DFT results

## monoclinic cadmium metastannate (C2/m, No. 12)
rVV10 results
remark: doubtful
hole effective mass (harmonic mean over directions): 2.806 mₑ

## orthorhombic InNi₅ (Cmmm, No. 65)
optB88-vdW results
near-Fermi-level density of states (DOS, window half-width ≈ 0.2 eV): 1.421 states/eV per atom
near-EF spin polarization: -53.49 %
largest local spin magnetic moment μ_spin: 0.326 μB

## Pt5PdSi3 (Amm2)
PET-OMat-S (machine-learned potential) results
incompressibility: 193 GPa

## tetragonal Cu₂Mg₂Ba (I4/mmm, No. 139), +1.5% uniaxial deformation along [001]
DFT-LDA results
remark: doubtful
strain energy: 0.459 meV/atom